Simulation summary

formula & system & method & remark & bond distance R(O–Hf) [Å] & length of the O-Hf bond to the adsorbed species [Å] & d(H···A) of the H-bond accepted from O [Å] \\
\hline
hydroxylated m-HfO$_{2}$(-111) with terminal and bridging OH coverages of 2.3 and 2.3 nm⁻² & surface O atom (bonded to Hf, and to Hf of the adsorbate; accepting an H bond from O; level with the adsorbate-free surface's top heavy atom) beside the adsorbed product of the step O-Hf(NEtMe)3* + H2O → O-Hf(NEtMe)2(OH)* + HNEtMe (earlier: Hf(NEtMe)4 binds at O-H and loses NEtMe as HNEtMe), adsorbed at an areal density of 0.76/nm² & r2SCAN+rVV10 & the product may have lower forms & 2.07 & 1.90 & 1.91 \\